DFT results

Al₂Te₅ in Cmc2₁, orthorhombic
functional: r²SCAN+D3(BJ)
theoretical minimum direct band gap: 1.449 eV